Computed values

compound	case	method	remark	thermodynamic threshold energy at 0 K [eV]
gas-phase dissociative ionization e⁻ + SbH2(vinyl) → SbH(vinyl)⁺ + H + 2 e⁻	-	PBE0-D3(BJ)//ωB97X-D3(BJ)	not checked against measurements	10.43
gas-phase dissociative ionization e⁻ + Ru(acac)2(CO) → Ru(acac)2⁺ + CO + 2 e⁻	acac: acetylacetonato	B2GP-PLYP-D3(BJ)//ωB97X-D3(BJ)	not checked against measurements	8.41
the gas-phase ion-pair formation e⁻ + MoCl(CO)3 → MoCl(CO)2⁻ + CO⁺ + e⁻	-	B2GP-PLYP-D3(BJ)//ωB97X-D3(BJ)	not checked against measurements	13.45
gas-phase DEA reaction SiHClI + e⁻ → SiHCl + I⁻	-	PBE0-D3(BJ)//ωB97X-D3(BJ)	not checked against measurements	-0.82
gas-phase ion-pair formation e⁻ + n-C4H10 → CH3CHCH2CH3⁺ + H⁻ + e⁻	parent molecule: butane	B2GP-PLYP-D3(BJ)//ωB97X-D3(BJ)	not checked against measurements	10.74
gas-phase dissociative electron attachment e⁻ + IrH(chd) → IrH⁻ + chd	chd: 1,3-cyclohexadiene	r²SCAN-D4//ωB97X-D3(BJ)	not checked against measurements	1.95
the gas-phase dissociative ionization e⁻ + CuCl(NH3) → Cu(NH3)⁺ + Cl + 2 e⁻	-	ωB97M-V//ωB97X-D3(BJ)	not checked against measurements	10.69
gas-phase dissociative ionization e⁻ + SiMe3(acac) → SiMe2(acac) + CH3⁺ + 2 e⁻	acac: acetylacetonato	B2GP-PLYP-D3(BJ)//ωB97X-D3(BJ)	not checked against measurements	11.60